[PET-OMat-S (machine-learned potential)] tetragonal Cu3InAl2 (P4/mmm): lowest optical-branch frequency at the BZ center (negative for an imaginary mode) = 63.53 cm-1
[MACE-MPA-0 (machine-learned potential)] orthorhombic Ti3W2Zn (Cmmm): lowest optical-branch frequency at the BZ center (negative for an imaginary mode) = 84.84 cm-1
[PET-OMat-S (machine-learned potential)] monoclinic Ga3AlPSb3 (Cm), +1% biaxial strain in the (010) plane: lowest optical-branch frequency at the BZ center (negative for an imaginary mode) = 46.39 cm-1
[r²SCAN+D4] rhombohedral LiCa2AgCl6 (R3): lowest optical-branch frequency at the BZ center (negative for an imaginary mode) = 52.77 cm-1, one-third of the trace of the high-frequency dielectric tensor = 2.949, directionally averaged long-wavelength refractive index = 1.717, birefringence n∥ − n⊥ relative to the optic axis = -0.008
[DFT (PBEsol)] Li3Cl2At (Imm2), -2.4% biaxial strain in the (001) plane: lowest optical-branch frequency at the BZ center (negative for an imaginary mode) = 50.36 cm-1, one-third of the trace of the high-frequency dielectric tensor = 3.149, directionally averaged long-wavelength refractive index = 1.774
[DFT (r2SCAN)] monoclinic Ag2VPO6 (C2/m), at 4 GPa: lowest optical-branch frequency at the BZ center (negative for an imaginary mode) = 16.25 cm-1, one-third of the trace of the high-frequency dielectric tensor = 4.795, directionally averaged long-wavelength refractive index = 2.190
[PET-OMat-S (machine-learned potential)] trigonal Cd4Zn2Se5Te (P3m1), at 0.5 GPa: lowest optical-branch frequency at the BZ center (negative for an imaginary mode) = 21.83 cm-1
[DFT (r2SCAN)] orthorhombic BaLaIr2Ge6 (Amm2), on the lattice of BaSrIr2Ge6: lowest optical-branch frequency at the BZ center (negative for an imaginary mode) = 76.48 cm-1